Simulation summary

Formula; Space group; Case; Functional; Remark; Result; measured
As1 In6 N4 P1; No. 156; -; SevenNet-0 (machine-learned potential); -; V/N 19.5 Å³ per atom; -
Ca1 N5 Zr4; No. 87; -; PET-OMat-S (machine-learned potential); -; "GH 142.7 GPa; VRH Young's modulus 348.2 GPa; C11 421.3 GPa; C12 107.6 GPa; C13 93.90 GPa; C33 432.9 GPa"; -
Ag1 Al4 Cu2 Ir1; No. 156; -0.8% uniaxial strain along [0001]; optB88-vdW; -; calculated Eg 0.00 eV; -
As1 Cl1 Se1; No. 11; -; HSE06+D3(BJ); -; "calculated minimum direct band gap 1.677 eV; median energy of optical transitions 4.849 eV"; -
ordered AlAs0.75Sb0.25; No. 24; -; DFT-HSE06; -; V/N 24.3 Å³ per atom; -
O5 Sc2 Sr2; No. 123; -; DFT-HSE06; -; V/N 14.4 Å³ per atom; -
ordered CuGeS0.5Se1.5; No. 65; -; DFT-r2SCAN; -; density of electronic states g(E) within roughly 0.2 eV on either side of the Fermi level 0.495 states/eV per atom; -
NiAs-type IrSn; -; at 3 GPa; DFT (LDA); -; "density of electronic states g(E) within roughly 0.2 eV on either side of the Fermi level 0.381 states/eV per atom; mean carrier speed at the Fermi energy 7.970 10⁵ m/s"; -
MnCoNbSi2; I-4m2; -; PBEsol+DMFT; not the ground state; "largest long-lived d-shell local moment in the paramagnetic state 1.813 Bohr magnetons; max. instantaneous d moment 2.435 Bohr magnetons"; -
B2 NiMn; Pm-3m; +1% uniaxial strain along [001]; DFT-HSE06; -; calculated Eg 0.00 eV; unstrained NiMn (L1_0, P4/mmm): band gap = 0 eV (a metal, no gap)
Pt5Cu7; Cmmm; on the lattice of Ni5Cu7; DFT-HSE06; -; density of electronic states g(E) within roughly 0.4 eV on either side of the Fermi level 0.403 states/eV per atom; -
Br4 Ge1 Li2; No. 139; -; MS0; -; ΔEf -1.02 eV atom⁻¹; -
monoclinic CaC2-II; -; -; DFT-r2SCAN; doubtful: it includes the strain energy of another functional's geometry; energy relative to the I4/mmm phase -3.55 meV/atom; -
Li7 O6 Ta1; No. 146; +3% shear strain between [11-20] and [1-100]; DFT-HSE06; -; "mean nearest-neighbour distance 1.913 Å; distance from tantalum to the closest atom in its first coordination shell 1.976 Å; d_max from Ta to its first coordination shell 2.028 Å"; -
CSe2; Pa-3; at 0.5 GPa; DFT (LDA); -; H − H(Cmce) 14.75 meV/atom; -
Ag1 In5; No. 140; at 2 GPa; DFT-HSE06; -; calculated Eg 0.00 eV; -